First-principles data

r2SCAN+rVV10 gives monoclinic Cu₃NaS₂ [C2/m] a formation energy of -0.5 eV per atom.